In2AlAs2Sb in P3m1, (11-20) surface, 8.7 Å film by GGA-PBEsol -> electron affinity (EA) 4.0 eV
CdHgS2 in R3m, (11-20) surface, 8.3 Å film by HSE06@PBE -> electron affinity (EA) 4.4 eV